Simulation summary

Q: What does r2SCAN+rVV10 shifted to the HSE06 gap give for tetragonal CsMnP in P4/nmm?
A: The refractive index at long wavelengths is 2.78, the electronic permittivity is 7.72, the refractive index at 589 nm is 3.29, the birefringence at long wavelengths is 0.234, the birefringence at 589 nm is 0.268 and the onset of direct absorption at 1 per μm is 1.60 eV.

Task: estimate the r2SCAN+U+rVV10 result for trigonal Mn3Br7Cl in P3m1.
Answer: calculated whole band gap of the insulating spin 3.52 eV

Task: estimate the r²SCAN result for orthorhombic SrLaIn6 in Pmm2.
Answer: formation energy -0.5 eV per atom

Q: What does r2SCAN shifted to the HSE06 gap give for cubic Fr2NiH6 in Fm-3m?
A: The onset of direct absorption at 10 per μm is 4.99 eV, the direct absorption at 589 nm is 0.00 per μm and the efficiency of an ideal solar cell 0.5 μm thick by direct absorption is 0.0 %.